{"formula": "orthorhombic ReLaSrC2", "sg": "No. 62", "xc": "PBE", "magnetic moment [μB/atom]": 0.0}
{"formula": "Ruddlesden–Popper TiLaNaO4", "xc": "HSE06", "magnetic moment [μB/atom]": 0.0}